Within r2SCAN, LuZr2N3 (C2/m) is found to have a magnetic moment per atom of 0.0 μ_B/atom.
Th31 Zr1 (Pm-3m) was studied in r2SCAN, where its E_f equals 0.0 eV atom⁻¹.